First-principles data

BaRh$_{2}$GeAs (space group I4mm)
functional: vdW-DF2
remark: without LO-TO splitting
highest-frequency Γ mode without LO–TO splitting: 212 cm-1

Cs4SiGeS6 (space group Cm), at 4 GPa
functional: PET-MAD-S 1.6+D3(BJ) (machine-learned potential)
remark: without LO-TO splitting
highest-frequency Γ mode without LO–TO splitting: 598 cm-1

Ta$_{2}$AgPdAl$_{2}$ (space group C2/m), on the lattice of Ta2CuPdAl2
functional: EAM (force field)
remark: doubtful: it relaxed to a cell whose proportions differ from the given one's by over 8%; without LO-TO splitting
highest-frequency Γ mode without LO–TO splitting: 455 cm-1

CaIrCoSi2 (space group I-4m2)
functional: HSE
remark: without LO-TO splitting
highest-frequency Γ mode without LO–TO splitting: 428 cm-1